Simulation summary

Q: What does PW91 give for tetrataenite (FeNi)?
A: The D(E) averaged from about 0.2 eV below to about 0.2 eV above EF is 0.625 states/eV per atom, the average vF is 4.672 10⁵ m/s, the spin polarization P close to the Fermi level is -49.85 %, the maximum site-projected spin moment is 2.656 μB and the E − E(CsCl-type) is -133.0 meV atom⁻¹.
In experiments on Fe0.5Ni0.5 (alloy, Fm-3m), the ordered moment is 2.6 μB (for Fe, neutron diffraction and magnetometry).

Task: estimate the r2SCAN result for Mn3Zn in No. 139.
Answer: D(E) averaged from about 0.2 eV below to about 0.2 eV above EF 0.735 states/eV per atom, average vF 3.576 10⁵ m/s, spin polarization P close to the Fermi level -51.97 % and maximum site-projected spin moment 3.291 μB

Q: What does r2SCAN give for Ag2CuTi in P4/mmm (at 16 GPa)?
A: The D(E) averaged from about 0.2 eV below to about 0.2 eV above EF is 0.945 states/eV per atom, the average vF is 2.810 10⁵ m/s, the spin polarization P close to the Fermi level is 46.72 % and the maximum site-projected spin moment is 1.342 μB.

Task: estimate the rev-vdW-DF2 result for La2CoNi in No. 160 (at a pressure of 4 GPa).
Answer: D(E) averaged from about 0.2 eV below to about 0.2 eV above EF 1.098 states/eV per atom

Q: What does PBE give for Fe5PtNi4 in No. 123 (+5.4% shear, axes [100] and [001])?
A: The D(E) averaged from about 0.2 eV below to about 0.2 eV above EF is 0.635 states/eV per atom, the spin polarization P close to the Fermi level is -49.99 % and the maximum site-projected spin moment is 2.670 μB.

Task: estimate the PBE result for Ta2AlN3 in No. 174 (remark: doubtful).
Answer: D(E) averaged from about 0.2 eV below to about 0.2 eV above EF 0.087 states/eV per atom

Q: What does PBE give for SnSi3 in No. 51 (under uniaxial strain of +1.5% in the [010] direction) (remark: doubtful: the k-mesh, or the interpolation on it, may be too coarse)?
A: The D(E) averaged from about 0.2 eV below to about 0.2 eV above EF is 0.167 states/eV per atom.

Q: What does r2SCAN give for NiAs-type SnCu (under uniaxial strain of +0.5% in the [0001] direction)?
A: The D(E) averaged from about 0.2 eV below to about 0.2 eV above EF is 0.301 states/eV per atom, the average vF is 11.67 10⁵ m/s, the energy difference ΔE with respect to the unstrained lattice is 0.250 meV atom⁻¹ and the uniaxial stress σ (positive in tension) is 0.761 GPa.

Q: What does PBE give for Co2NBr in No. 156 (remark: doubtful)?
A: The D(E) averaged from about 0.2 eV below to about 0.2 eV above EF is 0.877 states/eV per atom, the average vF is 1.771 10⁵ m/s, the spin polarization P close to the Fermi level is -8.91 % and the maximum site-projected spin moment is 1.636 μB.

Task: estimate the RPBE result for VMoN2 in No. 123 (in the TiMoN2 lattice) (remark: doubtful).
Answer: D(E) averaged from about 0.2 eV below to about 0.2 eV above EF 0.788 states/eV per atom, average vF 3.610 10⁵ m/s, spin polarization P close to the Fermi level 13.59 % and maximum site-projected spin moment 1.340 μB

Task: estimate the r2SCAN result for Ge3C in No. 156 (ε_biax = +0.8% in the (0001) plane).
Answer: D(E) averaged from about 0.2 eV below to about 0.2 eV above EF 0.124 states/eV per atom, energy difference ΔE with respect to the unstrained lattice 1.442 meV atom⁻¹ and average in-plane stress (tensile positive) 1.726 GPa

Q: What does PBEsol give for FeCo2Pt2 in No. 139 (in the FeCo2Ni2 lattice)?
A: The D(E) averaged from about 0.2 eV below to about 0.2 eV above EF is 1.569 states/eV per atom, the spin polarization P close to the Fermi level is 2.17 % and the maximum site-projected spin moment is 1.734 μB.

Q: What does PBE+D3(BJ) give for 1T-TiSe2 in P-3m1 (+1.5% biaxial strain in the (0001) plane, other dimensions held)?
A: The D(E) averaged from about 0.2 eV below to about 0.2 eV above EF is 0.304 states/eV per atom, the average vF is 3.836 10⁵ m/s, the energy difference ΔE with respect to the unstrained lattice is 3.491 meV atom⁻¹ and the average in-plane stress (tensile positive) is 2.038 GPa.

Task: estimate the WC result for SrRuO3 in No. 140 (under uniaxial strain of +2.4% in the [100] direction).
Answer: D(E) averaged from about 0.2 eV below to about 0.2 eV above EF 0.570 states/eV per atom, spin polarization P close to the Fermi level -19.05 % and maximum site-projected spin moment 1.023 μB
In experiments on unstrained SrRuO3 (perovskite, Pnma), the ordered moment is 1.4 μB (for Ru, neutron diffraction).

Task: estimate the PBEsol result for rock-salt HfO (in the HfC lattice).
Answer: D(E) averaged from about 0.2 eV below to about 0.2 eV above EF 0.498 states/eV per atom and average vF 7.355 10⁵ m/s

Q: What does PBE give for TiAl in No. 187 (ε_biax = +1.6% in the (11-20) plane)?
A: The D(E) averaged from about 0.2 eV below to about 0.2 eV above EF is 1.213 states/eV per atom, the average vF is 2.949 10⁵ m/s, the energy difference ΔE with respect to the unstrained lattice is 3.087 meV atom⁻¹ and the average in-plane stress (tensile positive) is 2.296 GPa.

Task: estimate the r2SCAN result for NbRe2 in No. 164.
Answer: D(E) averaged from about 0.2 eV below to about 0.2 eV above EF 0.776 states/eV per atom and average vF 5.409 10⁵ m/s

Q: What does PW91 give for PtCoNi6 in P4/mmm?
A: The D(E) averaged from about 0.2 eV below to about 0.2 eV above EF is 1.396 states/eV per atom, the spin polarization P close to the Fermi level is -73.46 % and the maximum site-projected spin moment is 1.798 μB.

Task: estimate the LDA (VWN) result for Cr3C2N in No. 189 (ε_biax = +0.8% in the (0001) plane) (remark: doubtful).
Answer: D(E) averaged from about 0.2 eV below to about 0.2 eV above EF 0.401 states/eV per atom

Task: estimate the revTPSS result for W3Mo2 in No. 69.
Answer: D(E) averaged from about 0.2 eV below to about 0.2 eV above EF 0.497 states/eV per atom

Q: What does r2SCAN give for NaBiNb2O6 in No. 123 (at a pressure of 10 GPa)?
A: The D(E) averaged from about 0.2 eV below to about 0.2 eV above EF is 0.369 states/eV per atom.

Q: What does r2SCAN give for HfZr2TiSi4 in No. 25 (at a pressure of 3 GPa)?
A: The D(E) averaged from about 0.2 eV below to about 0.2 eV above EF is 0.375 states/eV per atom.

Task: estimate the PBEsol result for A15 Cr3Si (+4.5% shear, axes [110] and [001]).
Answer: D(E) averaged from about 0.2 eV below to about 0.2 eV above EF 0.685 states/eV per atom, energy difference ΔE with respect to the unstrained lattice 11.00 meV atom⁻¹ and tangential stress 6.979 GPa

Q: What does r2SCAN give for L12 AuCu3 in No. 221 (ε_biax = -1.6% in the (001) plane)?
A: The D(E) averaged from about 0.2 eV below to about 0.2 eV above EF is 0.269 states/eV per atom, the energy difference ΔE with respect to the unstrained lattice is 3.580 meV atom⁻¹ and the average in-plane stress (tensile positive) is -2.823 GPa.

Q: What does r2SCAN give for SnMoO4F2 in Pmmm?
A: The D(E) averaged from about 0.2 eV below to about 0.2 eV above EF is 0.229 states/eV per atom.

Q: What does LDA give for tetragonal Mo2B in No. 140?
A: The D(E) averaged from about 0.2 eV below to about 0.2 eV above EF is 0.708 states/eV per atom.

Task: estimate the rSCAN result for ZrTi3Si4 in No. 25.
Answer: D(E) averaged from about 0.2 eV below to about 0.2 eV above EF 0.441 states/eV per atom

Task: estimate the PW91 result for TaNbCN in No. 25.
Answer: D(E) averaged from about 0.2 eV below to about 0.2 eV above EF 0.548 states/eV per atom and average vF 3.670 10⁵ m/s

Q: What does PBE give for a sheet of FeTe (remark: doubtful)?
A: The D(E) averaged from about 0.2 eV below to about 0.2 eV above EF is 0.520 states/eV per atom and the spin polarization P close to the Fermi level is 13.52 %.

Q: What does r2SCAN give for TiNbSi4 in No. 38?
A: The D(E) averaged from about 0.2 eV below to about 0.2 eV above EF is 0.396 states/eV per atom.

Task: estimate the r2SCAN result for Hf2TiCN2 in No. 44 (under biaxial strain of +2.25% in the (001) plane, other dimensions fixed).
Answer: D(E) averaged from about 0.2 eV below to about 0.2 eV above EF 0.324 states/eV per atom, energy difference ΔE with respect to the unstrained lattice 22.02 meV atom⁻¹ and average in-plane stress (tensile positive) 13.62 GPa

Q: What does PBE give for TiNbMoAl in No. 216 (remark: doubtful)?
A: The D(E) averaged from about 0.2 eV below to about 0.2 eV above EF is 0.380 states/eV per atom and the average vF is 2.109 10⁵ m/s.